Computed values

We ran DFT (LDA) on the (001) Ga3AlN4 surface [Pm] and found that its γ_surf is 1.99 J m⁻².
We ran DFT-r2SCAN on the (111) LaIr2 surface [Fd-3m] and found that its γ_surf is 1.75 J m⁻².
When the (0001) CeNi2Zn surface [P6_3/mmc] is calculated with DFT-r2SCAN, the γ_surf is 1.16 J m⁻².
We ran DFT-r2SCAN on the (11-2) Mo3MnB4 surface [Pm] and found that its γ_surf is 2.68 J m⁻².
When the (100) Ca3AlSb3 surface [Pnma] is calculated with DFT-r2SCAN, the γ_surf is 0.46 J m⁻².
When the (105) Cu4HfTe4 surface [I-42m] is calculated with r2SCAN+rVV10, the γ_surf is 0.64 J m⁻².
When the (10-11) Mn3N surface [P6_322] is calculated with DFT-r2SCAN, the γ_surf is 1.65 J m⁻².
When the (011) surface of Ba2CdAs2 [Cmc21] is calculated with DFT-r2SCAN, the γ_surf is 0.59 J m⁻².
We ran DFT-r2SCAN on the (111) surface of Ba16PrAg8Sc7O32 [I4/mmm] and found that its γ_surf is 0.82 J m⁻².
When the (001) Cu3Al surface [P4/nmm] is calculated with DFT-r2SCAN, the γ_surf is 1.38 J m⁻².
We ran DFT-r2SCAN on the (001) Sc4In2O surface [I4/mmm] and found that its γ_surf is 0.77 J m⁻².
We ran DFT-r2SCAN on the (0001) Fe5Co4Ge surface [R-3m] and found that its γ_surf is 2.22 J m⁻².
When the (010) surface of CaAl4S7 [Pmn21] is calculated with DFT-r2SCAN, the γ_surf is 0.54 J m⁻².
When the (101) W2AlSi3 surface [P4mm] is calculated with DFT-r2SCAN, the γ_surf is 2.48 J m⁻².
We ran DFT-PBEsol on the (102) surface of Nb5Cu [P4/mmm] and found that its γ_surf is 2.53 J m⁻².
We ran DFT-r2SCAN on the (10-11) surface of Pd15P2 [R-3] and found that its γ_surf is 1.55 J m⁻².
We ran r2SCAN+rVV10 on the (100) surface of Ga4AsP3 [Amm2] and found that its γ_surf is 0.99 J m⁻².
When the (20-1) surface of FeCoSi2 [P21] is calculated with DFT-r2SCAN, the γ_surf is 2.37 J m⁻².
When the (001) La2Te2S surface [Cmc2_1] is calculated with r2SCAN+rVV10 (remark: may be polar), the γ_surf is 0.71 J m⁻².
We ran DFT-r2SCAN on the (112) Re2FeSi surface [Imm2] and found that its γ_surf is 2.47 J m⁻².
We ran DFT-r2SCAN on the (20-1) Ag2Ga2TeSe3 surface [C2] and found that its γ_surf is 0.33 J m⁻².
When the (010) BaGd2NiO5 surface [Immm] is calculated with r2SCAN+U+rVV10, the γ_surf is 1.20 J m⁻².
When the (001) Hf3TaRu4 surface [P4/mmm] is calculated with DFT-r2SCAN, the γ_surf is 2.69 J m⁻².
We ran DFT-r2SCAN on the (112) Ba3SrCa2W2O12 surface [P1] and found that its γ_surf is 1.05 J m⁻².
We ran DFT-r2SCAN on the (001) AuGaTe surface [P2_1/c] and found that its γ_surf is 0.27 J m⁻².
When the (110) surface of Sc2CoIr5B2 [P4/mbm] is calculated with DFT-r2SCAN, the γ_surf is 2.41 J m⁻².
We ran r2SCAN+rVV10 on the (111) surface of RuGa3 [P42/mnm] and found that its γ_surf is 1.60 J m⁻².
When the (310) surface of HfZr4N4 [I4/m] is calculated with DFT-r2SCAN, the γ_surf is 1.69 J m⁻².
We ran DFT-r2SCAN on the (21-30) surface of HoCo4Ni [P-6m2] and found that its γ_surf is 2.07 J m⁻².
When the (10-11) K2GeF6 surface [P6_3mc] is calculated with DFT-r2SCAN, the γ_surf is 0.26 J m⁻².
When the (031) surface of TaVW [Imma] is calculated with DFT-r2SCAN, the γ_surf is 3.52 J m⁻².
We ran r2SCAN+rVV10 on the (001) LiTeBr4 surface [Cccm] and found that its γ_surf is 0.15 J m⁻².